crystal  symmetry  system  functional  remark  result
YCu2Ni2In  Imm2  1 + 1 superlattice  vdW-DF-cx  -  near-Fermi-level density of states (DOS, window half-width ≈ 0.4 eV) 0.629 states/eV per atom
Al3CuCo2  Cmmm  -  DFT (PBEsol)  -  near-Fermi-level density of states (DOS, window half-width ≈ 0.4 eV) 0.531 states/eV per atom
PbInNi4La2  Pmm2  1/1 superlattice  r2SCAN meta-GGA  -  average distance d_avg from Pb to the 4 nearest atoms 2.731 Å
Ti6TaNb  Pmm2  1 + 1 superlattice  DFT (PBEsol)  -  near-Fermi-level density of states (DOS, window half-width ≈ 0.4 eV) 1.333 states/eV per atom
IrCoVSi3  R3m  2/2 superlattice  mBEEF  -  near-Fermi-level density of states (DOS, window half-width ≈ 0.4 eV) 0.404 states/eV per atom
IrRhGe2  Pmc21  1 + 1 superlattice  HSE06 hybrid DFT  doubtful: it relaxed to a cell whose proportions differ from the given one's by over 8%  theoretical band gap 0.00 eV
Ga2ZnSe2S2  Cmm2  1/1 superlattice  DFT-LDA  doubtful: it includes the strain energy of another functional's geometry  heat of formation -0.69 eV atom⁻¹
NiCoPt2Pd2  P4mm  1/1 superlattice  DFT-LDA  doubtful: it includes the strain energy of another functional's geometry  heat of formation -0.02 eV atom⁻¹
MnGaB  C2/m  -  r2SCAN meta-GGA  -  heat of formation -0.04 eV atom⁻¹
CdMo3  Pm-3n  -  HSE06 hybrid DFT  -  atomic volume 16.0 Å³/atom
BSe (boron monoselenide)  -  freestanding sheet  rVV10  -  electron affinity (EA) 3.12 eV
Ga2Mn2Se5  -  freestanding sheet, bilayer, parallel stacking, Se above subsurface Se  DFT-LDA  -  vacuum work function 4.10 eV
Hf2Sn2S2Se5Te  P3m1  4 + 4 superlattice  rev-vdW-DF2  -  near-Fermi-level density of states (DOS, window half-width ≈ 0.4 eV) 0.182 states/eV per atom
ordered Hf0.5Ti0.5Ag  P21/m  2/2 superlattice  r2SCAN meta-GGA  doubtful: the average over energy may be far from the value at the Fermi level itself, and can even change the other way  near-Fermi-level density of states (DOS, window half-width ≈ 0.4 eV) 0.455 states/eV per atom
Lu2La2SiGeO  P4/mmm  2/2 superlattice  r2SCAN meta-GGA  -  heat of formation -1.53 eV atom⁻¹
InTlTi6N2  P4/mmm  1/1 superlattice  LAK  doubtful: it includes the strain energy of another functional's geometry  heat of formation -0.74 eV atom⁻¹